DFT results

Task: estimate the r2SCAN meta-GGA result for CaPd5Si in P4/mmm.
Answer: 450 nm reflectance 51 %, 550 nm reflectance 53 %, 633 nm reflectance 53 % and 650 nm reflectance 53 %

Q: What does r2SCAN meta-GGA give for YbPt2Si in Pnma?
A: The 450 nm reflectance is 47 %, the 550 nm reflectance is 49 %, the 633 nm reflectance is 50 % and the 650 nm reflectance is 50 %.

Q: What does r2SCAN meta-GGA give for Zr2Ni2Ga in P4/mbm?
A: The 450 nm reflectance is 52 %, the 550 nm reflectance is 54 %, the 633 nm reflectance is 51 % and the 650 nm reflectance is 52 %.

Q: What does r2SCAN meta-GGA give for Zr10In3Bi3 in P-62m?
A: The 450 nm reflectance is 42 %, the 550 nm reflectance is 55 %, the 633 nm reflectance is 53 % and the 650 nm reflectance is 53 %.

Task: estimate the r2SCAN meta-GGA result for MoRu2 in P63/mmc.
Answer: 450 nm reflectance 69 %, 550 nm reflectance 71 %, 633 nm reflectance 71 % and 650 nm reflectance 71 %

Q: What does r2SCAN meta-GGA give for Ag8GaAl2 in C2/m?
A: The 450 nm reflectance is 65 %, the 550 nm reflectance is 68 %, the 633 nm reflectance is 75 % and the 650 nm reflectance is 76 %.

Task: estimate the r2SCAN meta-GGA result for CaLaN4 in C2.
Answer: 450 nm reflectance 34 %, 550 nm reflectance 61 %, 633 nm reflectance 64 % and 650 nm reflectance 64 %

Task: estimate the r2SCAN meta-GGA result for TiRhSn in P-62m.
Answer: 450 nm reflectance 52 %, 550 nm reflectance 55 %, 633 nm reflectance 56 % and 650 nm reflectance 56 %

Task: estimate the r2SCAN meta-GGA result for CuAsSe in Pnma.
Answer: 450 nm reflectance 38 %, 550 nm reflectance 40 %, 633 nm reflectance 39 % and 650 nm reflectance 38 %

Task: estimate the r2SCAN meta-GGA result for MgNbIrCu in F-43m.
Answer: 450 nm reflectance 53 %, 550 nm reflectance 55 %, 633 nm reflectance 61 % and 650 nm reflectance 62 %

Q: What does r2SCAN meta-GGA give for YPd9Au2 in P4/mmm?
A: The 450 nm reflectance is 54 %, the 550 nm reflectance is 55 %, the 633 nm reflectance is 62 % and the 650 nm reflectance is 64 %.

Task: estimate the r2SCAN meta-GGA result for Mg4RuPtGe2 in P-6m2.
Answer: 450 nm reflectance 48 %, 550 nm reflectance 47 %, 633 nm reflectance 49 % and 650 nm reflectance 48 %

Task: estimate the r2SCAN+rVV10 result for Nb2PdSe4S2 in C2/m.
Answer: 450 nm reflectance 39 %, 550 nm reflectance 37 %, 633 nm reflectance 36 % and 650 nm reflectance 36 %

Q: What does r2SCAN meta-GGA give for Pd7Ge2Te in I4/mmm?
A: The 450 nm reflectance is 49 %, the 550 nm reflectance is 56 %, the 633 nm reflectance is 57 % and the 650 nm reflectance is 57 %.

Q: What does r2SCAN meta-GGA give for YPtSn3 in Cmmm?
A: The 450 nm reflectance is 53 %, the 550 nm reflectance is 56 %, the 633 nm reflectance is 56 % and the 650 nm reflectance is 56 %.

Q: What does r2SCAN meta-GGA give for Y2Pt4AlSn3 in P-4m2?
A: The 450 nm reflectance is 40 %, the 550 nm reflectance is 38 %, the 633 nm reflectance is 48 % and the 650 nm reflectance is 50 %.